Computed values

Q: What does r2SCANh give for Al9C10Mg5Y (No. 1)?
A: The high-frequency dielectric constant is 7.61, the lowest optical phonon frequency at Γ is 150 cm-1 and the wavenumber of the highest vibrational mode at the Brillouin zone center with TO–LO splitting is 820 cm-1.

Q: What does r2SCAN0 give for AsBa2KO12Rb2W2 (No. 2)?
A: The high-frequency dielectric constant is 2.44, the lowest optical phonon frequency at Γ is 28 cm-1 and the wavenumber of the highest vibrational mode at the Brillouin zone center with TO–LO splitting is 991 cm-1.

Q: What does r2SCANh give for Bi3NbO7 (P-1)?
A: The high-frequency dielectric constant is 5.70, the lowest optical phonon frequency at Γ is -85 cm-1 and the wavenumber of the highest vibrational mode at the Brillouin zone center with TO–LO splitting is 821 cm-1.

Q: What does HSE06, on the structure from r2SCAN give for NiO6TaV (No. 12)?
A: The high-frequency dielectric constant is 5.29.

Task: estimate the HSEsol result for In4MgSe7 (No. 5).
Answer: high-frequency dielectric constant 6.24, lowest optical phonon frequency at Γ 42 cm-1 and wavenumber of the highest vibrational mode at the Brillouin zone center with TO–LO splitting 301 cm-1

Q: What does r2SCAN give for HP3Si (No. 146)?
A: The high-frequency dielectric constant is 9.06, the lowest optical phonon frequency at Γ is 227 cm-1, the wavenumber of the highest vibrational mode at the Brillouin zone center with TO–LO splitting is 2229 cm-1 and the polar coupling factor 1/ε(∞) − 1/ε(0) is 0.0097.

Task: estimate the HSE06 result for N8Nb8O24TiZr7 (No. 1).
Answer: high-frequency dielectric constant 6.37, lowest optical phonon frequency at Γ 104 cm-1 and wavenumber of the highest vibrational mode at the Brillouin zone center with TO–LO splitting 839 cm-1

Task: estimate the HSE06 result for As9F6KO12 (No. 47).
Answer: high-frequency dielectric constant 2.42, lowest optical phonon frequency at Γ -31 cm-1 and wavenumber of the highest vibrational mode at the Brillouin zone center with TO–LO splitting 847 cm-1

Q: What does HSE06, on the structure from r2SCAN+U give for Al5Ca4FeH2O26Si6 (No. 6)?
A: The high-frequency dielectric constant is 2.94.

Task: estimate the PBEsol+U result for FeO5Si2 (No. 66).
Answer: high-frequency dielectric constant 2.64, lowest optical phonon frequency 28 cm-1, wavenumber of the highest vibrational mode at the Brillouin zone center with TO–LO splitting 1259 cm-1 and polar coupling factor 1/ε(∞) − 1/ε(0) 0.191

Q: What does HSE06, on the structure from r2SCAN+U give for hexagonal FeGdO3 (No. 185)?
A: The high-frequency dielectric constant is 4.59.

Q: What does HSE06 give for Cs2Hf3O8 (No. 12)?
A: The high-frequency dielectric constant is 3.04, the lowest optical phonon frequency at Γ is 42 cm-1 and the wavenumber of the highest vibrational mode at the Brillouin zone center with TO–LO splitting is 954 cm-1.

Task: estimate the HSE06, on the structure from r2SCAN+U result for Ba2NiUO6 (Fm-3m).
Answer: high-frequency dielectric constant 4.38

Task: estimate the HSE06 result for LaN2O4SrTaZr (No. 4).
Answer: high-frequency dielectric constant 5.46, lowest optical phonon frequency at Γ 75 cm-1 and wavenumber of the highest vibrational mode at the Brillouin zone center with TO–LO splitting 917 cm-1

Task: estimate the r2SCAN result for Hf3O16TiZr4 (No. 119).
Answer: high-frequency dielectric constant 5.11, lowest optical phonon frequency 97 cm-1 and wavenumber of the highest vibrational mode at the Brillouin zone center with TO–LO splitting 760 cm-1

Task: estimate the HSE06, on the structure from r2SCAN result for LiRuO3 (R3c).
Answer: high-frequency dielectric constant 11.72

Task: estimate the r2SCAN result for Bi13O20 (No. 195).
Answer: high-frequency dielectric constant 5.93, lowest optical phonon frequency -55 cm-1 and wavenumber of the highest vibrational mode at the Brillouin zone center with TO–LO splitting 650 cm-1

Q: What does HSE06, on the structure from r2SCAN+U give for Ca4CrRhV2O12 (P-1)?
A: The high-frequency dielectric constant is 6.83.

Q: What does r2SCANh give for Cu2O4Sr (No. 88)?
A: The high-frequency dielectric constant is 6.66, the lowest optical phonon frequency at Γ is 149 cm-1 and the wavenumber of the highest vibrational mode at the Brillouin zone center with TO–LO splitting is 715 cm-1.

Task: estimate the r2SCAN result for Ruddlesden-Popper Ca4O10Ti3.
Answer: high-frequency dielectric constant 5.07, lowest optical phonon frequency at Γ 46 cm-1, wavenumber of the highest vibrational mode at the Brillouin zone center with TO–LO splitting 808 cm-1 and average frequency of the IR-active modes 69 cm-1

Q: What does r2SCAN give for Pb2SbTe8Y3 (No. 12)?
A: The high-frequency dielectric constant is 10.79.

Q: What does r2SCAN+U give for FO2V (No. 55)?
A: The high-frequency dielectric constant is 3.94, the lowest optical phonon frequency is 44 cm-1, the wavenumber of the highest vibrational mode at the Brillouin zone center with TO–LO splitting is 1123 cm-1, the highest principal index of refraction is 2.45 and the maximum principal value of the vanadium Born effective charge tensor is 8.40 e.

Q: What does r2SCAN give for Hf15O32Si (No. 121)?
A: The high-frequency dielectric constant is 4.59, the lowest optical phonon frequency at Γ is -43 cm-1 and the wavenumber of the highest vibrational mode at the Brillouin zone center with TO–LO splitting is 904 cm-1.

Task: estimate the HSEsol result for Al3As3SeZn (No. 31).
Answer: high-frequency dielectric constant 7.73, lowest optical phonon frequency at Γ 60 cm-1 and wavenumber of the highest vibrational mode at the Brillouin zone center with TO–LO splitting 410 cm-1